Computed values

Compound  Space group  Method  Formation energy [eV per atom]
Ga4Ba3O9  R-3m, No. 166  MACE-MPA-0 (machine-learned potential)  -2.23